First-principles data

francium lanthanum silver bromide Fr2LaAgBr6 (space group Fm-3m) | HSE06 | theoretical maximum gap around the Fermi energy 4.544 eV | theoretical energy gap between occupied and unoccupied states 4.544 eV
intermetallic Pd12AgSn3 (space group P4/mmm), antimony replacing tin (site 1 of 2), site fraction 1/6 | LDA | density of states N(E) averaged over approximately E_F ± 0.4 eV 0.702 states/eV per atom
ruthenium aluminum phosphide Ru2AlP (space group Cmcm), (100)-oriented surface, film 6.1 angstroms in thickness | r2SCAN (remark: doubtful) | density of states N(E) averaged over approximately E_F ± 0.2 eV 0.607 states/eV per atom
GeTe (space group R-3m), two-dimensional crystal, layer count 2 | MS1 | CBM depth below vacuum 4.0 eV; vs measured: GeTe (R3m): electron affinity = 4.2 eV (2e+20 carriers per cm³, from Al-Al2O3-GeTe junction, tunnelling)
intermetallic Mg2RhAu (space group P4/mmm) | MACE-MPA-0 (machine-learned potential) | elastic tensor component C44 55.23 GPa | isotropic Poisson ratio (VRH) 0.306
intermetallic Fe2Pt4Ni5 (space group C2/m) | PBEsol | density of states N(E) averaged over approximately E_F ± 0.4 eV 1.089 states/eV per atom | spin polarisation of the electronic states near the Fermi level -37.75 % | maximum local spin moment 2.932 Bohr magnetons
UCoGe (space group Pnma) | PBEsol+SOC | density of states N(E) averaged over approximately E_F ± 0.4 eV 1.713 states/eV per atom | maximum local spin moment 1.008 Bohr magnetons | maximum absolute local orbital moment 0.891 Bohr magnetons
intermetallic Mg4Pd5Au4 (space group P-1), zinc replacing palladium (next to 3 Au, 5 Mg and 4 Pd), site fraction 1/10 | HISS | density of states N(E) averaged over approximately E_F ± 0.4 eV 0.254 states/eV per atom
intermetallic MgAg8Sn2 (space group C2/m), (110)-oriented surface, film 7.9 angstroms in thickness | HSE06 | E_vac − E_F 4.2 eV
YScSb2 (space group Pmmn), (100) surface, 8.4 Å film | LDA (remark: doubtful: it includes the strain energy of another functional's geometry) | surface energy per unit area 1.3 J/m2
chalcopyrite CuInS2 (space group I-42d), B substituting for Cu, 1 in 8 | HSE06 | theoretical maximum gap around the Fermi energy 0.750 eV | theoretical energy gap between occupied and unoccupied states 0.000 eV; vs measured: undoped CuInS2 (I-42d): band gap = 1.53 eV (bulk)
intermetallic Mg4La5Al (space group P4/mmm), (110)-oriented surface, film 5.5 angstroms in thickness | r2SCAN | surface energy per unit area 0.9 J/m2
LiCaMgSiN3 (space group C2/m), carbon replacing nitrogen (4-fold site), site fraction 1/12 | PBEsol | net magnetic moment of the simulation cell (spin only) 1 Bohr magnetons | maximum local spin moment 0.325 Bohr magnetons
YAl6 (space group P4/nbm), neutral O interstitial, 28-atom cell | r2SCAN | largest displacement magnitude among host-lattice atoms 0.299 Å
LaRhPdSbAs, (100) film, about 9 Å thick (on the ordered crystal's own axes), with Ir for the outermost Rh | HSE06 | density of states N(E) averaged over approximately E_F ± 0.2 eV 0.405 states/eV per atom
Hg7SeTe6 (space group Cm), neutral tellurium vacancy (site 1 of 6), 42-atom supercell, referenced to the pure elements | PET-OMAD-S (machine-learned potential) | defect formation enthalpy ΔH_f 1.5 eV
YHfPt4Ga2 (space group P-6m2), (11-20) surface, 4.3 Å film | r2SCAN | theoretical energy band gap 0.0 eV
RbLiSnBr3Cl3 (space group P1) | r2SCAN50 | theoretical energy band gap 6.3 eV
tolbachite (CuCl2), two-dimensional crystal, layer count 3 | r2SCAN+D3(BJ) | magnetic moment 0.3 μB per atom
Mg4SeTe3 (space group R3m), bromine replacing selenium, site fraction 1/4 | HSE06 (remark: doubtful) | theoretical maximum gap around the Fermi energy 2.485 eV | net magnetic moment of the simulation cell (spin only) 0.000 Bohr magnetons | maximum local spin moment 0.000 Bohr magnetons
GdBiSO2 (space group Cm) | LC-ωPBE | magnetic moment 1.4 μB per atom
intermetallic CaCuBi (space group P63mc), antimony replacing bismuth, site fraction 1/8 | HSE06 (remark: doubtful: it includes the strain energy of another functional's geometry) | substitution energy -0.5 eV
intermetallic Pd3Rh4PtAg4 (space group Cm) | r2SCAN | mass density 12.33 g/cm3 | mean NN distance 2.692 Å | cell length a 9.571 Å | b-axis lattice constant 5.529 Å | cell length c 8.391 Å | β (conventional cell) 124.6 °
L-Mg2NF, (110)-oriented surface, film 5.9 angstroms in thickness | HSE06 | mean NN distance 1.916 Å | slab thickness between the outermost nuclei 4.391 Å | shortest interatomic distance 1.873 Å
zirconium indium nitride Zr3InN2 (space group P63/mmc), neutral nitrogen vacancy, periodic cell with 36 atoms | r2SCAN | avg. 1NN radial relaxation around the defect (+ outward, − inward) 0.066 Å | largest displacement magnitude among host-lattice atoms 0.080 Å
spinel MgIn2Se4, neutral magnesium vacancy, 28-atom supercell, referenced to the pure elements | rev-vdW-DF2 (remark: doubtful: it includes the strain energy of another functional's geometry) | defect formation enthalpy ΔH_f 3.8 eV
yttrium copper sulfide YCuS2 (space group P212121), (001)-oriented surface, film 6.2 angstroms in thickness | LDA | CBM depth below vacuum 4.2 eV
strontium calcium germanide SrCaGe (space group P4/nmm) | r2SCAN | cell length a 4.956 Å | cell length c 7.732 Å | mass density 3.503 g/cm3 | mean NN distance 3.071 Å | avg. distance from Ge to its 5 NNs 3.059 Å
calcium copper oxide CaCu2O3 (space group Pmmn), palladium replacing copper, site fraction 1/16 | PBEsol | density of states N(E) averaged over approximately E_F ± 0.4 eV 0.280 states/eV per atom
lanthanum indium antimonide La6In2Sb, slab model of the (10-10) surface, ~8 Å thick, indexed on the ordered crystal's axes, outermost In replaced by Ga | AM05 (remark: doubtful) | density of states N(E) averaged over approximately E_F ± 0.2 eV 1.467 states/eV per atom
PdRhRu12 (space group P2/m) | r2SCAN+SOC (remark: doubtful: it includes the strain energy of another functional's geometry) | E_f 0.1 eV atom⁻¹
hafnium zirconium tin sulfide HfZrSn2S8, slab model of the (100) surface, ≈12 Å thick, S → Te substitution at the outermost S sites | HISS | CBM depth below vacuum 5.1 eV